Computed values

[PBE] rock-salt lanthanum monotelluride [No. 225], (111)-plane biaxial strain: -4.5%, cell clamped out of plane (remark: without LO-TO splitting): highest zone-center phonon frequency = 175 cm⁻¹
[LDA] wurtzite boron phosphide: mean electron effective mass = 0.34 electron masses [measured: BP (zincblende, F-43m): electron mass = 0.67 m_e (300 K)]